Computed values

crystal, symmetry, case, theory, remark, result
"chlorinated rutile TiO2(110), with 2.6 terminal Cl and 2.6 bridging Cl per nm²", -, "surface Ti atom (bonded to 5 O, and to F of the adsorbate; 2.4 Å below the adsorbate-free surface's top heavy atom) beside reacted F2 (split into 2 × F (on Ti)), coverage 0.87 per nm²", r²SCAN ΔSCF on r²SCAN+rVV10 geometries, "its lab check passed, but had no case like this; its calibration, in a metal, may not carry over; other products may be lower; less sure for a transition metal in a compound", "E_B(Ti 2p3/2) (adsorbate-free surface E_vac = 0, calibrated to one experimental line) 464.27 eV"
periclase (MgO), -, "lithium-on-magnesium substitution paired with a boron-on-magnesium substitution, charge -1, spin 1/2, about Cs symmetry, nucleus: B with 3 O at 1.51 to 1.58 Å, 1 Li at 2.50 Å and 2 Mg at 2.51 Å, part of the defect and with the most spin", HSE06, in a test radical the isotropic part was over 25% off the all-electron value, smallest-magnitude principal value of the ¹¹B hyperfine tensor 591 MHz; principal ¹¹B hyperfine coupling constant with the second-largest absolute value 592 MHz; principal ¹¹B hyperfine coupling constant with the largest absolute value 705 MHz; core-polarization correction to the ¹¹B Fermi-contact hyperfine coupling -35.6 MHz
aqueous cleavage of the Si-O bond of Si(CH3)(OH)2-OH (a cluster model of a low-k organosilicate) by OH⁻, -, "plus 3 explicit H2O, etchant conc. 1 M, proceeding associatively", PBE0-D3(BJ)/SMD//B3LYP-D4, this method missed its lab check, "free energy of the pre-reaction complex with respect to the isolated reactants at 25 °C 0.9 kJ/mol; ΔG‡(TS1) vs. separated reactants (Si–O formation, 25 °C) 53.8 kJ/mol; Gibbs energy of the addition intermediate at 25 °C measured from the isolated reactants 43.0 kJ/mol; ΔG(isolated reactants → transition state 2) for cleavage of the Si–O bond at 25 °C 54.5 kJ/mol; Gibbs energy ΔG of the post-reactive complex relative to the reactants at infinite separation (25 °C) 0.6 kJ/mol"
Si on Hf's site near the interface of monoclinic HfO2(001) on amorphous SiO2, -, "5.8 Å into the monoclinic HfO2 from interface 1, at a site bonded to 7 O, Fermi level at the VBM of monoclinic HfO2, against Si and hcp Hf", HSE06, one site in one model; includes a wider rearrangement of the stack; a hybrid's energy for a metal is a doubtful reference; not checked against measurements, E_form(q = +2) 2.27 eV
subsurface interstitial O under the Mo/Si-terminated tetragonal MoSi2(110) surface, -, "the most weakly bound atom of an adsorbed layer of 9.3 O atoms/nm² (5 per cell), with the others left on the surface, most stable site up to 2.15 Å deep", rev-vdW-DF2, "this method missed its lab check on pure metals; metastable, as a structure with a displaced host atom lies lower", relative energy (on-surface oxygen taken as zero) 0.81 eV
diffusion of the pair of substitutional Sn and a vacancy on Al sites along the (211) twin boundary in θ-CuAl2, -, -, RPBE, not checked against measurements; a lower path may exist, "migration activation energy E_a,m parallel to [01-1] 1.06 eV; migration barrier in the plane, perpendicular to [01-1] 1.06 eV; minimum migration barrier over directions, relative to the bulk value 0.32 eV; migration barrier in the easiest direction minus the bulk's, plus the segregation energy -0.35 eV"
SiH3Br on the Si/Ti-terminated C54 TiSi2(131) surface (a < b < c setting), -, -, detailed balance with unit sticking on rev-vdW-DF2, "this method missed its lab check on binding energies; some starts fell apart, so it may be short-lived", log10(k_d/s⁻¹) for desorption at 200 °C -1.1; log10(k_d/s⁻¹) for desorption at 300 °C 1.9; log10(k_d/s⁻¹) for desorption at 400 °C 4.0
ML WSe2, -, "one impact of a neutral 25 eV Ar atom, incidence: normal, aim offset: 0.1 Å from center of widest top-layer gap, impact parameters: 1.81 Å (Se, top) and 1.94 Å (Se, top), slab: 0 K, depth origin: highest host atom (negative = above)", r²SCAN molecular dynamics, "one trajectory, not a mean", kinetic energy of the target slab 1.2 fs into the simulation 0.00 eV; kinetic energy of the target slab 7.1 fs into the simulation 0.00 eV; kinetic energy of the target slab 13.1 fs into the simulation 0.00 eV; kinetic energy of the target slab 19.2 fs into the simulation 0.06 eV; kinetic energy of the target slab 26.1 fs into the simulation 0.66 eV; kinetic energy of the target slab 27.7 fs into the simulation 0.99 eV
gas-phase dissociative ionization e⁻ + SbMe2(NHtBu) → SbMe(NHtBu) + CH3⁺ + 2 e⁻, -, -, CCSD(T)//ωB97X-D3(BJ), not checked against measurements, 0 K thermochemical threshold energy 12.25 eV
bare Cu(111), -, "O atom (in C11H10Co2O5; bonded to C; O-C 1.14 Å) of the adsorbed product of the step CCTBA → CO* + C11H10Co2O5* (CCTBA dissociates at its Co-C bond), coverage 1.14 per nm²", r²SCAN+rVV10, the product may have lower forms, vertical distance above the highest heavy atom of the adsorbate-free surface 4.1 Å
scission of the B–O bond in the borosilicate glass model cluster BF2-OSi(OH)3 by aqueous H2F3⁻, -, "plus 3 explicit H2O, etchant conc. 1 M, proceeding associatively", ωB97M-V/SMD//B3LYP-D4, "this method missed its lab check; no saddle was found, so a constrained structure stands in for it", electronic energy of the first saddle point (B–O bond making with 2 H transfers) relative to the separated-reactant asymptote -50.6 kJ/mol
diamond cubic Si, Fd-3m, "native silicon interstitial paired with a substitutional bismuth atom, spin magnetic moments of 0 and 1 μB in charge states +1 and 0, respectively, metastable in charge state 0", HISS, such values missed their lab check, "emission bandwidth at 0 K for electron capture by a center of charge +1 0.09 eV; PL FWHM (0 K, hole capture, initial charge 0) 0.09 eV"
β-Si3N4(0001) with surface group densities of 6.0 nm⁻² for OH and 6.0 nm⁻² for NH, -, "etch step (*N)Si(OH)3 + H2O(g) → *NH + Si(OH)4(g) (H2O breaking the last Si-N back bond, with a neighbouring group of the surface as the proton's relay; once the site has reacted with 2 H2O), simulation cell of 1.50 nm²", r²SCAN+rVV10, "not checked against measurements; a better way to the gas may need less; the reference surface relaxed to a lower form; the surface is metastable, as it has a lower form", energy required to desorb the volatile reaction product 1.05 eV
ZnSnO3 (amorphous), -, "reaction Sn-O + NH3 → Sn-NH2 + H-O of one molecule with one Sn-O bond, at a representative 2.04 Å Sn–O bond, with the attacked Sn coordinated by 6 O, and the leaving O by 2 Sn and 1 Zn at 127° and 128° to that bond", PBE0-D3(BJ) on r²SCAN+rVV10 geometries, not checked against measurements; a learned potential made the glass; other bonds change too; the search is unsure in glasses with a metal; includes a lasting rearrangement of the glass, relative energy ΔE of the reactant complex (free gas + empty glass = 0) 1.17 eV
amorphous In-Ga-Zn oxide (In:Ga:Zn = 3:2:1), -, "In atom (bonded to 6 O and 1 H; to 6 O without the defect; 2.32 Å from the defect) at interstitial H (charge -1; as H on metal; nearest metals Ga at 1.5 Å, In at 2.3 Å, Ga at 3.4 Å, Ga at 3.7 Å and Zn at 3.8 Å)", LAK on r²SCAN geometries, "such values missed their lab check, which had only other elements; a learned potential made the glass; usually not the lowest form at this charge; includes a lasting rearrangement of the glass; the sign means little, as η is near 1", nuclear quadrupole interaction constant C_Q(¹¹⁵In) -150 MHz
SiF3(ads) → SiF2(ads) + F(ads) on CoSi2(110) with mixed Co/Si termination, -, -, r²SCAN+rVV10//rev-vdW-DF2, the same calculation in rev-vdW-DF2 missed its lab check, activation barrier relative to the adsorbed reactant 0.54 eV